First-principles data

Q: What does HSE06 give for In<sub>4</sub>PAs<sub>2</sub>Sb (P-4m2)?
A: The formation enthalpy is -0.3 eV atom⁻¹.

Task: estimate the r2SCAN+SOC result for CuPt<sub>4</sub> (I4/mmm).
Answer: electronic DOS in a window of about ±0.2 eV centered on the Fermi energy 1.356 states/eV per atom

Task: estimate the SevenNet-0 (machine-learned potential) result for YSn (Cmcm).
Answer: lowest optical-branch frequency at the BZ center (negative for an imaginary mode) 40.67 cm^-1

Task: estimate the r2SCAN result for BiLaMg<sub>2</sub>O<sub>6</sub> (R-3).
Answer: directional harmonic mean hole mass ⟨1/m<sub>h</sub>*⟩⁻¹ 1.921 m_0

Q: What does SCAN give for InAu<sub>2</sub> (I4/mcm)?
A: The electronic DOS in a window of about ±0.2 eV centered on the Fermi energy is 0.274 states/eV per atom.

Task: estimate the PBEsol result for Ir<sub>3</sub>Hf (Pm-3m).
Answer: electronic DOS in a window of about ±0.4 eV centered on the Fermi energy 0.731 states/eV per atom and highest Γ-point phonon frequency of the simulation cell 204.9 cm^-1

Task: estimate the PBEsol result for GeSi7 (Pmm2).
Answer: V/N 20 Å^3/atom

Task: estimate the HSE06 result for Co<sub>2</sub>TaP<sub>2</sub> (P-3m1).
Answer: elastic constant C<sub>33</sub> 379.2 GPa, elastic constant C<sub>44</sub> 132.1 GPa, Poisson's ratio ν<sub>H</sub> in the Hill approximation 0.297, longitudinal acoustic velocity (polycrystalline average) 6.443 km s⁻¹, transverse elastic wave velocity in the polycrystal 3.460 km s⁻¹ and elastic-constant Debye temperature T<sub>D</sub> 492.6 K